Calculated properties

Compound	Space group	Case	Functional	Remark	Result	measured
Mg17Ba2	R-3m, No. 166	neutral vacant Mg site (12-fold site), Ba-rich limit, 38-atom supercell	r²SCAN	-	formation energy 1.03 eV	-
CdCa2AsSb (100)	Cmc2_1, No. 36	film thickness 6.6 Å	PBEsol	-	surface energy 0.85 J/m2	-
Al2O3 (alumina)	P2_1/c, No. 14	(001) surface plane, film thickness 10.1 Å	rigid-ion Morse (force field)	-	surface energy 2.10 J/m2	Al2O3 (phase not stated): mean surface energy 0.905 J/m² (polycrystal)
SrCa2Pt	Pnma	neutral Ca interstitial, 32-atom cell	PBEsol	-	calculated gap between filled and empty levels 0.000 eV	-
Ba2LaRhO6	Fm-3m	-	MACE-MPA-0 (machine-learned potential)	-	formation energy -2.39 eV/atom	-
SrTiO3	Imma	N substituting for O (5-fold site), 4.17% N	r²SCAN	-	lattice constant a 5.524 Å; lattice constant b 7.833 Å; lattice constant c 5.555 Å; mean distance from the doped site to its 2 nearest neighbours 1.988 Å; change in volume per atom 0.838 %	-
CsPbF3 (cesium lead fluoride)	R3c, No. 161	neutral vacant F site, vs. pure elements, 30 atoms/cell	SevenNet-0 (machine-learned potential)	doubtful	formation energy 4.05 eV	-
K4RbCsBr6	C2/m, No. 12	-	HSE06	-	hole mass (harmonic mean over directions) 1.453 m_e	-